Crystal	Symmetry	Functional	Result
Sc5Ru4Sn	P4/mmm	DFT-r2SCAN	modulus of rigidity 54.9 GPa; Young's modulus 144 GPa; Poisson's coefficient ν 0.31; density ρ 7.10 g/cm^3; bulk modulus under hydrostatic loading 126 GPa; Ranganathan–Ostoja-Starzewski anisotropy index 0.27
La2Pd4InGe3	P-4m2	DFT-r2SCAN	5s orbital population per In atom (occupied states) 1.1; centroid of the occupied In 5s PDOS (EF = 0) -5.81 eV; 5p orbital population per In atom (occupied states) 2.0; centroid of the occupied In 5p PDOS (EF = 0) -3.06 eV; 4s orbital population per Ge atom (occupied states) 1.4; centroid of the occupied Ge 4s PDOS (EF = 0) -8.83 eV
KBr2F	P4/mmm	r2SCAN+rVV10	average volume per atom 26.5 Å³/atom
Cs6H2Br3F	C2/m	r2SCAN+rVV10	conduction-band density-of-states effective mass 0.63 m_e; Nc at 300 K 1.3e+19 cm⁻³; energy separation to the next conduction band 0.29 eV; valence-band hole effective mass 11 m_e; density of states effective mass of holes 11 m_e; VB effective density of states at 300 K 9.4e+20 cm⁻³
Sc11Ge10	I4/mmm	DFT-r2SCAN	modulus of rigidity 57.1 GPa; Young's modulus 142 GPa; Poisson's coefficient ν 0.24; density ρ 5.02 g/cm^3; bulk modulus under hydrostatic loading 91.2 GPa; Ranganathan–Ostoja-Starzewski anisotropy index 0.09
Li2CuP2O7 (lithium copper pyrophosphate)	C2/c	DFT-r2SCAN	magnetic moment 0.00 Bohr magnetons per atom
Y6Ge2As3Se	C2/m	DFT-r2SCAN	centroid of the occupied As 4s PDOS (EF = 0) -10.36 eV; 4p orbital population per As atom (occupied states) 4.0; centroid of the occupied As 4p PDOS (EF = 0) -2.26 eV; 4p orbital population per Se atom (occupied states) 4.7; centroid of the occupied Se 4p PDOS (EF = 0) -3.92 eV
La2AuGa7	P4mm	DFT-r2SCAN	bandwidth of hyperbolic dispersion 0.00 eV; interband ε2 averaged over 800–2500 nm 49